Simulation summary

crystal	space group	system	expt.	method	remark	work function φ [eV]
Al2 V5	No. 12	(100) facet, 4.6 Å film	-	HSE06 hybrid DFT	-	3.82
In1 S1 Te1	No. 63	(001) facet, 14.2 Å film	-	HSE12s+SOC	-	5.02
SrCuGaN	P4/nmm	(100) surface, 11.2 Å film	-	rev-vdW-DF2	-	2.89
Mg1 Sn1 Sr1	No. 62	(100) facet, 4.0 Å film	-	HSE06 hybrid DFT	doubtful	3.17
Te	Pm-3m	(110) surface, 11.1 Å film	Te (P3121): work function 4.73 eV (thermal work function)	HSE12s+SOC	-	4.87
K3 S4 W1	No. 217	(001) facet, 11.4 Å film	-	DFT (PBEsol)	-	3.20
Se2 Y3	No. 167	(10-11) facet, 8.5 Å film	-	r2SCAN meta-GGA	-	3.04
Cr1 Hf1 P1	No. 62	(001) facet, 7.5 Å film	-	r2SCAN meta-GGA	doubtful	4.00
In2 S3	-	Br at the S position (Br_S) (site 3 of 3) in a sheet, 1 in 12	-	DFT (PBEsol)	doubtful	4.31
Al1 Mo2 Ti1	No. 216	(110) facet, 6.6 Å film	-	DFT (PBEsol)	-	4.52
Cr1 O4 Ru1	No. 65	(100) facet, 12.6 Å film	-	DFT (PBEsol)	doubtful	5.35
Ir1 Rh1	No. 59	(001) facet, 10.8 Å film	-	DFT-LDA	-	4.68
Ru3 V1	No. 221	(111) facet, 6.5 Å film	-	rMS-RPBEl	-	4.68
Sr2CuO2ClI	I4mm	(100) surface, 5.9 Å film	-	BEEF-vdW	-	4.47
Au3 La2 Pd2	No. 12	(001) facet, 6.7 Å film	-	DFT (PBEsol)	-	4.66
Ti3Cr2N5	Immm	(001) surface, 21.9 Å film	-	DFT (PBEsol)	-	3.43